Simulation summary

MnFe4PtNi2 [Cm] by PET-OMat-S (machine-learned potential) (remark: without LO-TO splitting) => highest phonon wavenumber at q = 0 (without LO–TO splitting) 294 cm⁻¹
TiZnBi [I4/mmm], (1 0 0) surface plane, slab thickness = 12.5 Å by GGA-PBEsol => calculated bandgap energy 0.00 eV
TiPbO4 [I41md], V(Ti)^0 defect, cell size N_atoms = 24 by r2SCAN+rVV10 (remark: doubtful: the cell's symmetry or starting geometry may have kept it from a lower structure) => net μ_spin per cell 4 Bohr magnetons
LaRhGa [P4/nmm], (1 0 0) surface plane, slab thickness = 6.4 Å by HSE (remark: doubtful: it includes the strain energy of another functional's geometry) => surface energy 1.05 J m-2
Au4Al [I4/m], (1 0 1) surface plane, slab thickness = 11.6 Å by GGA-PBEsol => surface energy 1.23 J m-2
Y2LuAlO6 [R-3], V(Y)^0 defect, cell size N_atoms = 30 by r²SCAN => maximum atom-resolved spin moment 0.549 Bohr magnetons
Ba2InO3Br [P4/nmm], (1 0 0) surface plane, slab thickness = 10.6 Å by N12-SX => calculated lowest direct bandgap 2.714 eV
Ni3In [P63/mmc], (10-10) surface, 13.7 Å film by r²SCAN => magnetic moment 0.24 Bohr magnetons per atom
SrCa3Mg4 [P4/mmm], Zr(Ca) defect (site 1 of 3), x_Zr = 8.33% by HSE => electronic density of states near the Fermi level (within about 0.4 eV) 0.668 states/eV per atom
Au2Cu3 [P4/m], Pt(Au) defect, 1/12 substitution by r²SCAN => a 6.148 Å, lattice parameter c 3.671 Å, avg. dopant–NN distance (12 neighbors) 2.686 Å, relative change in volume per atom -0.624 %
AuCu2GeTe4 [I-42m], V(Cu)^0 defect, cell size N_atoms = 32 by r²SCAN => average outward displacement of the defect's nearest neighbors -0.114 Å, greatest distance moved by any host atom 0.126 Å
Ti6VFe2Pt3N3 [C2/m] by r²SCAN => volume 13.0 Å^3/atom
HgZn4S3Te2 [Cm] by PET-OMat-S (machine-learned potential) => bulk elastic modulus 52 GPa
LiAg3ZrSe4 [P-43m] by SevenNet-0 (machine-learned potential) => arithmetic mean of the Voigt and Reuss shear moduli 10.50 GPa, aggregate Young's modulus Y (VRH) 28.26 GPa, C11 51.29 GPa, C12 20.21 GPa, C44 8.04 GPa, νH 0.346
K3OBr [P4/mbm], (100) surface, 18.2 Å film by mBEEF => calculated lowest direct bandgap 0.802 eV
indium(I) selenide (In2Se) [P63/mmc], (0001) surface plane, slab thickness = 5.6 Å by r2SCAN-L => ionisation energy 4.73 eV
MnV2Co6Ge3 [Immm] by SevenNet-0 (machine-learned potential) => Γ-point frequency of the computational cell's topmost phonon branch 260.2 cm⁻¹
Hf4Zr2CN5 [C2/m], O(N) defect (site 2 of 3), 1/15 substitution by GGA-PBEsol => substitution energy -1.27 eV
Sc2InS [R3m], (11-20) surface plane, slab thickness = 8.8 Å by HSE => calculated bandgap energy 0.00 eV
ZnHgSeTe [C2] by HSE (remark: doubtful: it includes the strain energy of another functional's geometry) => excess enthalpy over a mechanical mixture of I-42m Hg2SeTe and I-42m Zn2SeTe 9.576 meV per atom
Nb3Si2 [P4/mbm], Cd(Nb) defect (4-fold site), 1/18 substitution by DFT-LDA => electronic density of states near the Fermi level (within about 0.4 eV) 0.507 states/eV per atom
Y2I3 [C2/m], Ti(Y) defect (9-fold site), 1/12 substitution by r2SCAN+D3(BJ) => substitution energy 1.59 eV
TiTa6W [Pm-3], Mo(W) defect, 1/4 substitution by HSE => substitution energy 0.01 eV
silver orthophosphate (Ag3PO4) [R3c] by GGA-PBEsol => E_onset (α = 10 μm⁻¹) 3.028 eV, reflectance at 589 nm 16.27 %, refractive index at a wavelength of 589 nm 2.334, absorption index k at 589 nm 0.187, refractive index at a wavelength of 193 nm 1.875, absorption index k at 193 nm 0.953; vs measured: Ag3PO4 (cubic, H2_1 type): refractive index = 1.975 (at 589 nm)